Simulation summary

CCSD(T)//ωB97X-D3(BJ) gives the gas-phase ion-pair formation e⁻ + TiMeCl3 → TiCl3⁻ + CH3⁺ + e⁻ (remark: not checked against measurements; a large triples correction) a thermochemical threshold at 0 K of 10.22 eV. DD-PBE0 on HSE06 geometries gives a $\mathrm{Ir_{Ga}}$ center in monoclinic indium gallium zinc oxide InGaZnO$_{4}$ (P2/m, monoclinic) (Ga and Zn ordered in rows, charge +3, spin 1/2, about Cs symmetry, nucleus: In with 6 O at 2.15 to 2.33 Å, 3.73 Å from the atom with the most spin) (remark: the isotropic part lacks core polarization) an isotropic hyperfine coupling constant a$_{iso}$ for ¹¹⁵In of -7.80 MHz and a b(¹¹⁵In) (A∥ = a + 2b) of -0.15 MHz. harmonic transition-state theory on optB88-vdW//rev-vdW-DF2 gives dissociation of adsorbed cyclo[CH(SiI)CHCHCHCH] into adsorbed Cp and adsorbed SiI on Si-terminated C54-TiSi$_{2}$(111) (remark: the same calculation in rev-vdW-DF2 missed its lab check on barriers; the surface itself rearranges) a log₁₀(k_−1/s⁻¹), reverse step, per site with θ = 1 for each reacting adsorbate, T = 300 °C of 6.6. RPBE predicts that the Σ3 (111)[1-10] symmetric tilt grain boundary in bcc Mo (pulled along its normal at 0 K with the lateral lattice held, 30-site bicrystal 4.5 Å across at its narrowest with boundaries 14 Å apart) (remark: not checked against measurements) has a change in the ideal tensile strength from the perfect crystal's (that being pulled the same way in its smallest cell) of -15.8 %. HISS + one-dimensional multiphonon theory with HSE06 coupling predicts that interstitial N in beta-Ga2O3 (C2/m) (net spin 0 μB at charge +3 and 1 μB at charge +2, in a metastable form at charge +3) (remark: the same atoms are lower as another defect; the host also self-traps holes; the repulsion is overstated; such values missed their lab check badly, and real capture can be far faster) has a hole capture cross section by direct multiphonon emission at room temperature for the defect in charge state +2 of 2.3e-24 cm². harmonic transition-state theory on optB88-vdW//rev-vdW-DF2 gives the elementary step BH$_{2}$N(C(CH$_{3}$)(NCH$_{3}$))(CH$_{3}$)* → BH$_{2}$* + Me-amd* on the (0001) surface of ruthenium (Me-amd: N,N'-dimethylacetamidinate) (remark: the same calculation in rev-vdW-DF2 missed its lab check on barriers) a log10 k$_{fwd}$ (s⁻¹) at 200 °C of 5.1, a log10 k$_{fwd}$ (s⁻¹) at 300 °C of 6.7, a log10 k$_{fwd}$ (s⁻¹) at 400 °C of 7.8, a log₁₀(k_−1/s⁻¹), reverse step, per site with θ = 1 for each reacting adsorbate, T = 300 °C of 9.6 and a log10 of the reactive sticking probability at 300 °C of 0.0. ωB97M-V/SMD//B3LYP-D4 gives the splitting of the silicon–fluorine bond of Si(SiH$_{3}$)$_{3}$–F (a cluster mimicking silicon etched with a halogen) by OH⁻ in water (1 further explicit water, etchant at 1 mol/L, associative path) (remark: this method missed its lab check; with so few waters the separated reactants lie too high, so the etchant seems too reactive) a relative Gibbs energy of the pre-reactive complex (25 °C, separated reactants as zero) of 26.8 kJ/mol, a ΔG(INT) vs. separated reactants (adduct, 25 °C) of -42.8 kJ/mol, a relative free energy of TS2 at 25 °C (Si-F cleavage, separated reactants taken as zero) of -38.0 kJ/mol and a relative free energy of the product complex (PC) at 25 °C, with the sum of the isolated reactants set to zero of -51.3 kJ/mol. LAK on r2SCAN geometries gives an O atom (bonded to 1 Ga and 2 Zn; 3.97 Å from the defect) at interstitial H (charge -1; as H on metal; nearest metals Ga at 1.6 Å, Zn at 2.0 Å, Zn at 2.1 Å, Zn at 3.2 Å and Zn at 3.3 Å) in a-In–Ga–Zn–O with cation ratio In:Ga:Zn = 1:3:6 (remark: such values missed their lab check; a learned potential made the glass; usually not the lowest form at this charge) a ¹⁷O quadrupole coupling C_Q (eQV_zz/h) of 4.73 MHz. PBEsol ΔSCF on r2SCAN+rVV10 geometries predicts that a Cl atom (bonded to Ti) of intact adsorbed TiCl4 on bare monoclinic HfO2(-111) (coverage 0.76 per nm²) (remark: its lab check passed, but had no case like this) has a Cl 2p3/2 core ionization energy (relative to the vacuum level of the surface with no adsorbate, calibrated using one experimental peak) of 204.34 eV. r2SCAN gives B and Lu co-doped wurtzite AlN (8.33% and 8.33% of cation sites, respectively) (stress-free, one quasi-random Al40B4Lu4N48 cell, single domain) (remark: not checked against measurements) a second-order elastic constant C11 of 357 GPa, a second-order elastic constant C12 of 133 GPa, a second-order elastic constant C13 of 119 GPa, a second-order elastic constant C33 of 340 GPa and a second-order elastic constant C44 of 109 GPa. HSE06 ΔSCF on r2SCAN geometries predicts that $\mathrm{N_{O}}$–$\mathrm{C_{O}}$ in monoclinic ZrO$_{2}$ (P2$_{1}$/c, monoclinic) (charge +1, on the O site with 3 Zr at 2.05 to 2.16 Å, atom: C with 1 N at 1.28 Å and 4 Zr at 2.34 to 2.84 Å, part of the defect) (remark: such values missed their lab check) has a C 1s core-level binding energy shift relative to interstitial C in charge state +4 of -8.11 eV. HSE06 gives a Si dangling bond (backed by two N and one O) near the interface of SiO2 on Si3N4 (0.7 Å into the amorphous Si3N4 from interface 2) (remark: one site in one model; this method missed its lab check) a trap energy E$_{T}$ − E$_{V}$ for the 0/-1 transition, with respect to the a-Si$_{3}$N$_{4}$ valence band of 2.37 eV, an E$_{CBM}$(a-Si$_{3}$N$_{4}$) − ε(0/-1) of 2.07 eV, a trap energy E$_{T}$ − E$_{V}$ for the 0/-1 transition, with respect to the a-SiO$_{2}$ valence band of 4.70 eV and an E$_{CBM}$(a-SiO$_{2}$) − ε(0/-1) of 2.77 eV. transition-state theory with Eckart tunneling on ωB97M-V//ωB97X-D3(BJ) gives the gas-phase ligand exchange Cu(acac)2 + SiH2Cl2 → Cu(acac)Cl + SiH2ClOC(CH3)(CHC(CH3)(O)) (acac: acetylacetonate) (remark: not checked against measurements) a log₁₀ reaction probability per collision (100 °C, high-pressure limit) of -13.5, a log₁₀ reaction probability per collision (200 °C, high-pressure limit) of -12.1, a log₁₀ reaction probability per collision (300 °C, high-pressure limit) of -11.1 and a log₁₀ reaction probability per collision (400 °C, high-pressure limit) of -10.4. PBEsol ΔSCF on r2SCAN+rVV10 geometries predicts that a C atom (bonded to H and 2 C; C-C 1.39 Å; the lower in binding energy of 2 such) of gaseous benzenethiol (PhSH) (isolated molecule) has a C 1s CEBE (vs. vacuum, calibrated to one measured line) of 290.16 eV and a C 1s binding energy shift relative to C bonded to 4 H in gas-phase CH$_{4}$ of -0.68 eV. B3LYP-D4/C-PCM gives the first transition state in the aqueous cleavage of the Si-Si bond of Si(OH)2F-SiH3 (a cluster model of silicon) by HF2⁻ (3 further explicit waters, etchant at 1 mol/L, associative path; at this point: Si-F forms) a length of the Si–Si bond to the leaving group of 2.332 angstrom, a magnitude of the imaginary wavenumber of 114 cm⁻¹, an interatomic distance r(Si-F) for the developing bond of 2.345 angstrom and a bond angle between the attacking and departing groups of 76 °. one-shot HSE06 on r2SCAN+rVV10 orbitals and geometries predicts that an unsupported (001) nanosheet of 6 cation layers taken from the θ polymorph of Al$_{2}$O$_{3}$ (C2/m) (indexed on a 11.8 × 2.9 × 5.6 Å cell, 2×1 cell, with 1 × (O added as a peroxide) on each face per 34 Å² cell) (remark: not checked against measurements; the k-mesh can miss a band edge) has an electron affinity (EA) based on the bulk conduction band edge, averaged over the top and bottom surfaces of 1.87 eV. rev-vdW-DF2//r2SCAN+rVV10 gives the reaction Mo(CO)6 → MoC6O6(NH2)* (in which the surface's Si-N bond parts, with what it took from the surface in brackets) at a full inhibitor layer of acetic acid (bound by AcOH + NH2* → C2H3O2* + NH3; 4.3 per nm²) on NH$_{2}$/NH-terminated amorphous Si$_{3}$N$_{4}$ (4.3 NH$_{2}$/nm², 4.3 NH/nm²) (1.16 nm² cell) (remark: not checked against measurements; its edge-sharing tetrahedra may be unusually reactive; one patch of a glass that a learned potential made; the slab has a lower form) an apparent activation energy relative to the separated reactants of 1.21 eV, an activation barrier from the adsorbed state of 1.71 eV, a ΔE$_{TS}$, inhibited minus uninhibited surface, each at its best site of 0.17 eV and an adsorbed-product state energy with respect to the isolated reactants of -0.32 eV. PBEsol on HSE06 geometries predicts that interstitial Re in diamond cubic Si (Fd-3m) (charge 0, spin 1/2, about D2 symmetry, nucleus: Si with 4 Si at 2.35 to 2.39 Å and 1 Re at 2.72 Å, 2.72 Å from the atom with the most spin, mean of 2 alike, the lower in isotropic coupling's size of 2 such) (remark: not a gapped ground state in this method; sensitive to the k-mesh; rough, as it's sensitive to the k-mesh; the isotropic part lacks core polarization) has a Fermi-contact hyperfine coupling a for silicon-29 of 3.53 MHz and an anisotropic part b of the silicon-29 hyperfine interaction (where A∥ = a + 2b) of -0.13 MHz. harmonic transition-state theory on optB88-vdW//rev-vdW-DF2 gives dissociation of adsorbed SiH$_{2}$Cl into adsorbed SiH$_{2}$ and an adsorbed Cl atom on Ni-terminated δ-Ni$_{2}$Si(100) (axes b < a < c) (remark: the same calculation in rev-vdW-DF2 missed its lab check on barriers) a log10 k$_{fwd}$ (s⁻¹) at 200 °C of 8.3, a log10 k$_{fwd}$ (s⁻¹) at 300 °C of 9.1, a log10 k$_{fwd}$ (s⁻¹) at 400 °C of 9.7 and a log₁₀(k_−1/s⁻¹), reverse step, per site with θ = 1 for each reacting adsorbate, T = 300 °C of 10.4. transition-state theory on rev-vdW-DF2//r2SCAN+rVV10 predicts that the reaction [C2H3O2]* + Mo(cht)(CO)3 → [C2H3O2]Mo(cht)(CO)2* + CO (Mo(cht)(CO)3 = tricarbonyl(cycloheptatriene)molybdenum) at a full inhibitor layer of acetic acid (bound by AcOH + OH* → C2H3O2* + H2O; 3.4 per nm²) on amorphous SiO$_{2}$ surface bearing 4.1 OH groups per nm² (1.45 nm² cell, gas at 10 Pa) (remark: not checked against measurements; one patch of a glass that a learned potential made; the slab has a lower form; with estimated vibrations) has an activation energy from the local Arrhenius slope for gaseous product desorption at 250 °C of 0.15 eV and a common logarithm of k$_{des}$ in s⁻¹ for the volatile product at 250 °C of 12.1. harmonic transition-state theory on optB88-vdW//rev-vdW-DF2 gives the fragmentation of surface-bound Al(iPr-amd)Cl2 into AlCl2 and iPr-amd adsorbates on the (110) face of CoAl (Al/Co-terminated) (iPr-amd: N,N'-diisopropylacetamidinate) (remark: the same calculation in rev-vdW-DF2 missed its lab check on barriers) a log₁₀(k_−1/s⁻¹), reverse step, per site with θ = 1 for each reacting adsorbate, T = 300 °C of 12.1 and a log10 of the reactive sticking probability at 300 °C of 0.0. RPBE on rescaled rev-vdW-DF2 geometries predicts that Ni in place of one Si atom 0.6 Å below the Co/Si-terminated CoSi(100) surface (remark: the same calculation in rev-vdW-DF2 missed its lab check on pure metals) has an energy of segregation from the corresponding site 4.4 Å deep to this site (negative if favorable) of -0.10 eV. ωB97M-V//ωB97X-D3(BJ) gives the gas-phase dissociative electron attachment e⁻ + AcOMe → CH3C(O)OCH2 + H⁻ (parent molecule: methyl acetate) (remark: not checked against measurements; a structure keeps a stray imaginary mode) a thermochemical threshold at 0 K of 3.41 eV. LAK on r2SCAN geometries predicts that InGaZnO$_{4}$ (R3m) with [Sc_In] = 7.7×10²⁰ cm⁻³ (6.25% of all In sites) (crystal with Ga and Zn in separate layers, periodic array of neutral dopants, at the undoped r2SCAN lattice, no spin-orbit coupling) (remark: not checked against measurements) has a conduction-band velocity normalised to the undoped value, after correction for supercell folding, at the energy to which one electron per dopant would fill the band of 1, a spectral weight of the unfolded conduction band at the level corresponding to one electron per dopant of 98 %, a relative Sc weight in conduction-band states at the one-electron-per-dopant filling level of 0.4 % and a fraction of the conduction band on the replaced host atom prior to doping, at the filling level for one electron per dopant of 1.8 %. HSE06 predicts that a $\mathrm{C_{i}}$ center in aluminum nitride AlN (net spin 0 μB at charge +4 and 1 μB at charge +3) (remark: one charge is never the lowest (negative U); the same atoms are lower as another defect; an unsure charge correction; such barriers missed their lab check, and real ones can be far lower) has a hole capture barrier E$_{b}$ (classical, CCD, initial charge state q = +3) of 0.01 eV and a Marcus hole-capture barrier, q = +3 of 0.00 eV. r2SCAN gives an In atom (bonded to 5 O at 2.06 to 2.22 Å) (the lower in coupling of 2 such) in amorphous In2O3 (defect-free, quenched sample 3) (remark: such values missed their lab check, which had only other elements; a learned potential made the glass) a ¹¹⁵In NQCC (C_Q) of -211 MHz and a quadrupole asymmetry parameter η of 0.26. r2SCAN+rVV10 gives monoclinic P21/c HfO$_{2}$ with 3.12% cation-site Mg doping and 1.56% of O sites vacant for charge compensation (clamped to the polar phase's (001) plane at +2% biaxial strain, in its own lowest orientation, one quasi-random Hf31MgO63 cell) (remark: not checked against measurements) a mean strain-clamped static permittivity, electronic plus ionic of 16.9, a clamped out-of-plane static permittivity, with the long and twofold axes both in the film plane of 19.1, an average ion-clamped dielectric constant ε$_{∞}$ of 4.49, a smallest principal static relative permittivity, strain-clamped of 14.3, an intermediate principal low-frequency dielectric constant at constant strain, ionic plus electronic of 17.3 and a largest eigenvalue of the static dielectric tensor at fixed strain of 19.2. LDA on rescaled PBEsol geometries predicts that the (11-24) surface of Ti (P63/mmc) (unreconstructed, vicinal to (0001)) (remark: not checked against measurements) has a surface energy σ of 2.38 J/m^2. Measurements on Ti (phase not stated) find a mean surface energy of 1.7 J/m² (high temperature, printed temperature unit doubtful). r2SCAN+rVV10 on rescaled r2SCAN geometries gives the bound F–vacancy pair, with the vacancy on the Ta site, in hexagonal tantalum silicide TaSi$_{2}$ (P6$_{2}$22, hexagonal) (F next to 2 Si) (remark: not checked against measurements) a binding energy of interstitial fluorine to the vacancy excluding ZPE (positive for attraction) of 2.40 eV and an E$_{b}$(F–vacancy) for interstitial F (positive = bound, incl. r²SCAN ZPE) of 2.43 eV. DD-r2SCAN predicts that $\mathrm{V_{N}}$–$\mathrm{O_{N}}$ in gallium nitride GaN (in its lowest form at each charge) (remark: the pair may not be bound; not checked against measurements) has a lowest of the three principal elastic dipole components, charge +2, Fermi level pinned to the VBM (positive = lattice dilation) of -3.7 eV, an intermediate principal value of the elastic dipole tensor (positive = expansive) for charge state +2, Fermi level at the VBM of 1.3 eV and a maximum eigenvalue of the elastic dipole tensor P$_{ij}$ for q = +2 and E$_{F}$ = E$_{VBM}$ (positive = expansive) of 3.6 eV. rev-vdW-DF2 predicts that the reaction CH2CNCH* → CHCNCH* + H* on Al/Ir-terminated IrAl(110) (remark: this method missed its lab check) has an activation energy (E$_{a}$) relative to the adsorbed reactant state of 0.49 eV. harmonic transition-state theory on rev-vdW-DF2 predicts that the H-transfer step from adsorbed CH$_{2}$CH to the Rh(211) surface, CH$_{2}$CH* → CH$_{2}$C* + H* (remark: this method missed its lab check on barriers) has a log10 k$_{fwd}$ (s⁻¹) at 200 °C of 11.5, a log10 k$_{fwd}$ (s⁻¹) at 300 °C of 11.7, a log10 k$_{fwd}$ (s⁻¹) at 400 °C of 11.9 and a log₁₀(k_−1/s⁻¹), reverse step, per site with θ = 1 for each reacting adsorbate, T = 300 °C of 6.8.